{"compound": "low-cristobalite SiO2 (101) facet terminated by single silanols at 4.9/nm²", "system": "O atom (in CH3O3Zn; bonded to C, O and Zn) of the adsorbed product of the step O-ZnMe* + O3 → O-Zn(OOOMe)* (earlier: ZnMe2 binds at O-H and loses Me as CH4), adsorbate coverage of 0.61 per nm²", "method": "PBEsol ΔSCF on r2SCAN+rVV10 geometries", "remark": "not checked against measurements; the product may have lower forms; less sure, as electrons probably drifted into a level that the hole pulls down", "O 1s core-level shift (CLS) from O bonded to O in the free O3 molecule [eV]": -1.90}
{"compound": "corundum (Al2O3)", "system": "defect pair of Ca substituting for Al and Hf substituting for Al, charge +2, spin 1, about C1 symmetry, nucleus: O with 3 Al at 1.86 to 1.93 Å and 1 Ca at 2.14 Å, 2.14 Å from the atom with the most spin", "method": "HSE06", "net p-electron spin within the atom's projector augmented-wave sphere [electrons]": 0.340}
{"compound": "gas-phase reaction Mo(PF3)6 → Mo(PF3)5 + PF3", "method": "a collision-limit estimate on PBE0-D3(BJ)", "remark": "not checked against measurements", "log₁₀ of the upper-bound high-pressure-limit rate coefficient in s⁻¹ at 200 °C": 0.1}
{"compound": "one added water molecule (whole or as two hydroxyls) in amorphous Ga-Zn oxide (Ga:Zn = 2:1)", "system": "mean over sites beside voids, Fermi level at the conduction band minimum, against water vapour", "method": "HSE06", "remark": "a learned potential made the glass; not checked against measurements, and a related check on crystals missed; without dispersion", "defect formation energy in charge state 0, two-hydroxyl configuration [eV]": -0.72, "formation energy, charge 0, as a whole molecule [eV]": -0.49}
{"compound": "ZnO", "system": "defect pair of Cu substituting for Zn and S substituting for O, charge state +2, total spin 1/2, approximate point group C1", "method": "DD-PBE0 on HSE06 geometries", "total net spin on copper atoms [electrons]": 0.55, "total net spin on oxygen atoms [electrons]": 0.23, "total net spin on sulfur atoms [electrons]": 0.19, "total net spin on zinc atoms [electrons]": 0.03}
{"compound": "amorphous In-Ga-Zn oxide (In:Ga:Zn = 1:2:1)", "system": "Ga atom (bonded to 4 O at 1.81 to 1.88 Å) (the 2nd highest in coupling of 3 such), defect-free, quenched sample 6", "method": "r2SCAN with semicore states", "remark": "such values missed their lab check; a learned potential made the glass", "⁷¹Ga NMR quadrupolar coupling parameter C_Q [MHz]": 13.3}
{"compound": "MgO", "space_group": "Fm-3m", "system": "vanadium (V, which isn't a vacancy) on Mg's site, net spin 2 μB at charge +1 and 3 μB at charge 0", "method": "HISS", "mass-weighted displacement ΔQ between charge states +1 and 0 [amu^½ Å]": 1.11, "largest atomic displacement between the +1 and 0 charge states [angstrom]": 0.10}
{"compound": "surface reaction of adsorbed AlH3Cl with adsorbed Cu, giving adsorbed AlH2Cl and CuH, on the mixed Al/Cu-terminated (101) face of θ-CuAl2", "method": "rev-vdW-DF2", "remark": "this method puts whole depositions too far uphill", "ΔE of reaction with adsorbates at infinite separation [eV]": -0.22}
{"compound": "a 6-atom Ni cluster on hydroxylated monoclinic HfO2(-111), with 2.3 terminal OH and 2.3 bridging OH per nm²", "system": "unreacted with the surface", "method": "r2SCAN+rVV10", "remark": "this method missed its lab check", "total energy difference, heaped or upright configuration minus flat-lying configuration [eV]": -0.83}
{"compound": "amorphous indium-gallium oxide (1:2 In:Ga)", "system": "O atom (bonded to 1 In and 2 Ga; 2.65 Å from the defect) at an O vacancy holding two H (charge 0; as two H on metals; the missing O was bonded to 3 Ga; nearest metals Ga at 1.9 Å, Ga at 2.3 Å, Ga at 2.7 Å, Ga at 3.0 Å and Ga at 3.3 Å)", "method": "HSE06 on r2SCAN geometries", "remark": "such values missed their lab check; a learned potential made the glass; includes a lasting rearrangement of the glass", "¹⁷O QCC (C_Q) [MHz]": 5.92}
{"compound": "amorphous In-Ga oxide (In:Ga = 1:1)", "system": "Ga atom (bonded to 4 O; 3.70 Å from the defect) at an O vacancy (charge 0; the missing O was bonded to 3 Ga; nearest metals Ga at 1.4 Å, Ga at 1.9 Å, Ga at 2.3 Å, In at 3.4 Å and Ga at 3.7 Å)", "method": "r2SCAN", "remark": "not checked against measurements; a learned potential made the glass; with the core hole its sign may differ", "initial-state Ga 1s core-level binding energy shift relative to the Ga average in the defect-free film [eV]": -0.16, "Ga 1s binding energy shift in the initial-state approximation, relative to the same atom without the defect [eV]": -0.02}
{"compound": "solid Cr(C5Me5)(C6H10)(NO) (C6H10 has SMILES C=C(C)C(=C)C)", "system": "molecular solid crystallizing in P21/c, primitive cell containing 4 formula units", "method": "rev-vdW-DF2", "D_calc [g/cc]": 1.313, "cell edge length parallel to the unique axis [angstrom]": 23.485}
{"compound": "inward C diffusion step at the TiSi(210) surface terminated by Si and Ti", "system": "axes b < c < a, 1.0 C atoms/nm², from its most stable site on the surface to that up to 2.15 Å deep", "method": "r2SCAN+rVV10 + harmonic transition-state theory on rescaled rev-vdW-DF2 geometries and vibrations", "remark": "not checked against measurements", "log₁₀ k (T = 200 °C, k in s⁻¹)": 6.9, "log₁₀ k (T = 300 °C, k in s⁻¹)": 8.0, "log₁₀ k (T = 400 °C, k in s⁻¹)": 8.7}
{"compound": "clean Co(0001)", "system": "reaction Cu(acac)2 → Cu(acac)* + acac* (dissociative adsorption), surface supercell of 0.84 nm²", "method": "r2SCAN+rVV10", "ZPE correction to the reaction energy, separated reactants → product [eV]": -0.11}
{"compound": "CoSi2(111) (bare, Si-Co-Si termination)", "system": "O atom (bonded to C, and to Si of the surface) of intact adsorbed Co2(CO)8, adsorbate coverage of 0.91 per nm²", "method": "PBEsol ΔSCF on r2SCAN+rVV10 geometries", "remark": "its lab check passed, but had no case like this; at best metastable, as a reacted form is lower", "O 1s BE (vs. EF, one-point calibration to experiment) [eV]": 531.84}
{"compound": "gaseous Mg(iPr)2", "system": "name: diisopropylmagnesium", "method": "binary-encounter-Bethe (BEB) theory on Hartree-Fock orbitals with an ωB97M-V threshold", "remark": "not checked against measurements", "peak position of the electron-impact ionization cross section [eV]": 68}
{"compound": "baddeleyite (ZrO2)", "system": "defect pair of C substituting for O and Mg substituting for Zr, charge 0, spin 1, on the O site with 3 Zr at a mean 2.09 Å, about C1 symmetry, nucleus: O with 3 Zr at 2.03 to 2.13 Å, 2.76 Å from the atom with the most spin", "method": "HSE06", "Fermi contact hyperfine coupling a_iso of ¹⁷O [MHz]": -7.24, "anisotropic part b of the ¹⁷O hyperfine interaction (A∥ = a_iso + 2b) [MHz]": -2.69, "integrated spin magnetization in the atom's Voronoi volume [electrons]": 0.037, "atomic s spin population ρs (PAW sphere) [electrons]": 0.002, "net p-electron spin within the atom's projector augmented-wave sphere [electrons]": 0.024}
{"compound": "reactant-side complex (gas-phase ligand exchange, TaH3I2 + AlH3 → TaH4I + AlH2I)", "system": "2S+1 = 1", "method": "ωB97M-V//ωB97X-D3(BJ)", "remark": "not checked against measurements", "enthalpy at 298 K with respect to the infinitely separated reactants [kJ/mol]": -176.1}
{"compound": "wurtzite BeO", "system": "B interstitial, direction-averaged, q = +3, n_def = 1e20 cm⁻³, carrier-phonon scattering not included", "method": "HSE06 (partly with r2SCAN force constants) + T-matrix and Boltzmann transport", "remark": "the same calculation in r2SCAN missed its lab check on dopants that give free carriers; the defect's scattering is probably a little low", "phonon thermal conductivity kph at room temperature for a Casimir length of 20 nm [W/(m·K)]": 38.7, "phonon thermal conductivity kph at room temperature for a Casimir length of 100 nm [W/(m·K)]": 75.0, "phonon thermal conductivity kph at room temperature for a Casimir length of 1000 nm [W/(m·K)]": 118}
{"compound": "amorphous indium-zinc oxide (1:2 In:Zn)", "system": "O atom (bonded to 1 In and 3 Zn; 3.04 Å from the defect) at interstitial H (charge +1; as a hydroxyl; nearest metals Zn at 2.4 Å, Zn at 2.5 Å, Zn at 2.6 Å, In at 2.7 Å and Zn at 3.0 Å)", "method": "r2SCAN", "remark": "such values missed their lab check; a learned potential made the glass", "¹⁷O QCC (C_Q) [MHz]": -1.87, "asymmetry parameter of the nuclear quadrupole interaction": 0.83}
{"compound": "amorphous phase of In-Ga-Zn-O with 5:1:6 cation stoichiometry", "system": "O atom (bonded to 4 Zn at 1.96 to 2.04 Å), quenched structure 6, no defects", "method": "r2SCAN with semicore states", "remark": "such values missed their lab check; a learned potential made the glass", "¹⁷O QCC (C_Q) [MHz]": -2.46}
{"compound": "PtF6 + SiCl3 → PtF5 + SiCl3F (abstraction, gas phase)", "method": "r2SCAN-D4//ωB97X-D3(BJ)", "remark": "the same calculation in ωB97M-V missed its lab check on transition metals' reaction enthalpies; strong spin-orbit coupling is left out", "ΔH of reaction at 298 K [kJ/mol]": -366.3}
{"compound": "cubic Y2O3", "system": "defect pair of F substituting for O and F substituting for O, charge state +1, total spin 1/2, approximate point group C1", "method": "DD-PBE0 on HSE06 geometries", "remark": "this charge is never the stable one", "total net spin on fluorine atoms [electrons]": 0.19, "total net spin on oxygen atoms [electrons]": 0.29, "total net spin on yttrium atoms [electrons]": 0.53}
{"compound": "CO loss from adsorbed Rh(hfac)(CO)2, Rh(hfac)(CO)2* → Rh(hfac)(CO)* + CO*, on Rh(211) at an O precoverage of 5.6 nm⁻²", "system": "1.78 nm² cell, hfac: hexafluoroacetylacetonate", "method": "r2SCAN+rVV10//rev-vdW-DF2", "remark": "the same calculation in rev-vdW-DF2 missed its lab check on clean surfaces' barriers; the slab's lower magnetic state isn't used", "transition-state energy relative to the adsorbed reactant [eV]": 0.19, "ETS relative to the gas-phase reactant [eV]": -2.56}
{"compound": "H interstitial defect in a low-density amorphous InGaZnO4 network (4.75 g cm⁻³)", "system": "mean across samples", "method": "HSE06 (relaxed in HSE06) + transition-state theory with r2SCAN prefactors", "remark": "a learned potential made the glass; the activation energy is too high, to judge by measurements", "lg(D / cm² s⁻¹) at 100 °C, Fermi level at EC, with trapping at charge -1": -20.5, "lg(D / cm² s⁻¹) at 200 °C, Fermi level at EC, with trapping at charge -1": -16.6, "lg(D / cm² s⁻¹) at 300 °C, Fermi level at EC, with trapping at charge -1": -14.0, "lg(D / cm² s⁻¹) at 400 °C, Fermi level at EC, with trapping at charge -1": -12.2}
{"compound": "GaAl3P4", "space_group": "P-43m", "system": "Pb on Al's site, an ordered alloy, with the pure elements as reservoirs", "method": "HSE06", "remark": "a lower state may be missing; not checked against measurements", "formation energy for EF in the middle of the band gap [eV]": 2.37, "favored charge state for the Fermi level at the gap center [e]": 1, "E_f(q = +1, EF = E_VBM) [eV]": 1.21, "E_f(q = 0, EF = E_VBM) [eV]": 3.10, "E_f(q = -1, EF = E_VBM) [eV]": 5.36}
{"compound": "Cl replacing Ru at the coincidence interface of RuAl(110) with O-terminated α-quartz SiO2(0001)", "system": "one solute atom per 1.26 nm², with SiO2 strained 1.1% and -1% to fit a 10:6 surface-cell match at 0° rotation", "method": "r2SCAN", "remark": "not checked against measurements; an idealized interface, with no sites tried inside the SiO2; the partner has distorted; the host has moments that may be an artifact; the interface was relaxed in a higher electronic state; the conductor would break within itself first; the fracture surfaces are metastable; the bare oxygen-rich face may have a lower form", "E_seg,FS (substitutional site in bulk RuAl, solute on the RuAl fracture surface, negative if favourable) [eV]": -5.28}
{"compound": "α-AlF3(01-12) at its fivefold-coordinated site", "system": "reaction Al(acnac)2* + F* → Al vacancy + AlF(acnac)2(g) (acnac = 4-iminopent-2-en-2-olate) at a top Al atom (originally bonded to 5 F), cell area 1.92 nm²", "method": "r2SCAN+rVV10", "remark": "not checked against measurements; a state may be metastable", "desorption energy of the etching product [eV]": 5.42}
{"compound": "amorphous indium-zinc oxide (1:1 In:Zn)", "system": "O atom (bonded to 4 In; 3.53 Å from the defect) at interstitial H (charge -1; as H on metal; nearest metals Zn at 1.7 Å, In at 1.9 Å, Zn at 2.9 Å, Zn at 3.3 Å and Zn at 3.4 Å)", "method": "LAK on r2SCAN geometries", "remark": "such values missed their lab check; a learned potential made the glass; usually not the lowest form at this charge; includes a lasting rearrangement of the glass", "¹⁷O QCC (C_Q) [MHz]": 2.34}
{"compound": "an extra W atom in amorphous Zr2Al2O7", "system": "charge +1, Fermi level at mid-gap, mean over cells' lowest sites", "method": "HSE06 on r2SCAN geometries", "remark": "not checked against measurements; a learned potential made the glass", "E_sol (ref. free W atom) [eV]": -4.29}
{"compound": "HfZrO4", "space_group": "Pc, No. 7", "system": "defect pair of Ta substituting for Hf and a H interstitial, ordered phase of the alloy, minimum-energy defect configuration at each q", "method": "r2SCAN", "remark": "not checked against measurements", "Ω_rel for q = -1 with EF at the valence-band maximum [Å3]": 2.2, "relaxation volume at charge -1, Fermi level at the bottom of the conduction band [Å3]": 0.1}
{"compound": "O3 adsorbed on Ru(0001) precovered with 1.3 dmbd per nm²", "system": "1.59 nm² cell, dmbd: 2,3-dimethylbutadiene", "method": "optB88-vdW//rev-vdW-DF2", "remark": "the same calculation in rev-vdW-DF2 missed its lab check on clean surfaces; includes a transfer of charge that depends on the cell, and is probably overstated; an adsorbed state may be short-lived; only a state on top of the layer, and a chemisorbed one may have been missed; it may split as it lands", "adsorption energy, with more negative values meaning stronger binding [eV]": -0.88}